Calculated properties

Calculations on ZrSeS on MoSe2 with r2SCAN+rVV10 with HSE06 band edges yield a conduction band discontinuity ΔE$_{c}$ (positive if higher in ZrSeS) of -1.015 eV.
With r2SCAN+rVV10, we obtain for rhombohedral Ga$_{2}$O$_{3}$(0001) on a hexagonal Co(0001) substrate (remark: this method missed its lab check) a static relative permittivity of the film normal to the interface of 17.8.
Calculations on AlInP$_{2}$(100) [zincblende (110)] on a CuInS$_{2}$(110) substrate with r2SCAN+rVV10 with HSE06 band edges (remark: not checked against measurements) yield a valence band discontinuity ΔE$_{v}$ (positive if higher in AlInP$_{2}$) of 0.11 eV and a conduction band discontinuity ΔE$_{c}$ (positive if higher in AlInP$_{2}$) of 1.11 eV.
Calculations on R-3m PtCoO2(01-12) on Im-3m Na(110) with r2SCAN+rVV10 yield an interface separation energy of 1.55 J/m2, a minimum atom–atom distance between film and substrate of 2.21 angstrom and a junction contact potential of 2.28 eV.